HfPd5In4 [P4/mmm]; r²SCAN; bulk modulus 132 GPa
In4GeSb2Te [I-42m]; r2SCAN+rVV10; elastic constant (C11) 63.8 GPa; elastic constant (C12) 36.5 GPa; elastic constant (C13) 35.8 GPa; elastic constant (C33) 65.2 GPa; elastic constant (C44) 28.3 GPa; elastic constant (C66) 28.8 GPa
CoMnCrO4 [P4_122]; r2SCAN+U; magnetisation 0.63 T
Ac2NpO6 [Pnnm]; HSE06; theoretical least direct gap 4.09 eV
Sc2AgGa2 [P4/mbm]; r²SCAN; field gradient Vzz (Ga) -6.78 ×10²¹ V/m²; field gradient's asymmetry (Ga) 0.28; quadrupole coupling size (Ga) 28.0 MHz; highest NQR line (Ga) 14.2 MHz
PdPt2B [Imma]; r²SCAN; states at the Fermi level per eV per atom of its element (Pd 4d) 0.42; states at the Fermi level per eV per atom of its element (Pt 5d) 0.57; states at the Fermi level per eV per atom of its element (B 2p) 0.25
IrAsTe [P2_1/c]; r²SCAN; field gradient Vzz (As) 21.4 ×10²¹ V/m²; field gradient's asymmetry (As) 0.11; quadrupole coupling size (As) 161 MHz; highest NQR line (As) 80.6 MHz; field gradient Vzz (Te) 15.7 ×10²¹ V/m²; field gradient's asymmetry (Te) 0.98
NaCuZrTe3 [Pnma]; r2SCAN+rVV10; bulk over shear modulus 2.18; longitudinal sound speed 3.03 km/s; transverse sound speed 1.62 km/s; mean sound speed 1.80 km/s; Debye temperature 179 K; minimum lattice thermal conductivity 0.39 W/(m K)
LaNb3O9 [C2/m]; r²SCAN; nearest neighbours (Nb–O) 1.87 Å; nearest neighbours (La–O) 2.56 Å
Ca4Bi2O9 [P-3c1]; r²SCAN; mean electron mass 0.54 m_e
LaNiPdSn2 [P4/nmm]; r²SCAN; mean Bader basin volume (La) 22.7 Å³; mean Bader basin volume (Ni) 17.1 Å³; mean Bader basin volume (Pd) 21.4 Å³; mean Bader basin volume (Sn) 22.8 Å³
CaYCuZn [P4mm]; r²SCAN; colour CIELAB (L*) 71; colour CIELAB (a*) 5; colour CIELAB (b*) 3; colour CIELAB (C*) 6
ZnFeO(AsO4) [P212121]; r2SCAN+U; largest spin moment within a sphere 3.88 μB; mean spin splitting in the top 1 eV of filled states 0.009 eV; mean spin splitting in the bottom 1 eV of empty states 0.004 eV; best other order less best altermagnet 6.1 meV per magnetic atom
C13H18ClNO2 [P-1]; HSE06; theoretical least direct gap 3.93 eV; theoretical band gap with spin-orbit coupling 3.83 eV
MgSc2NbN4 [P2/m]; r²SCAN; elastic constant (C44) 163 GPa; elastic constant (C55) 159 GPa; elastic constant (C66) 187 GPa; elastic constant (C15) 1.5 GPa; elastic constant (C25) 0.5 GPa; elastic constant (C35) -7.5 GPa
HoFeC2 [Amm2]; r²SCAN; states at the Fermi level per eV per atom of its element (Ho 5d) 0.29; states at the Fermi level per eV per atom of its element (Fe 3d) 0.89; states at the Fermi level per eV per atom of its element (C 2p) 0.13